{"formula": "amorphous In-Ga-Zn-O (In:Ga:Zn = 2:3:1)", "case": "O atom (bonded to 2 Ga; 2.65 Å from the defect) at interstitial H (charge -1; as H on metal; nearest metals Ga at 1.6 Å, In at 2.0 Å, Zn at 3.0 Å, Ga at 3.1 Å and In at 3.5 Å)", "xc": "r²SCAN", "remark": "such values missed their lab check; a learned potential made the glass; usually not the lowest form at this charge; includes a lasting rearrangement of the glass; the sign means little, as η is near 1", "NQCC C_Q for ¹⁷O [MHz]": 4.67, "ηQ": 1}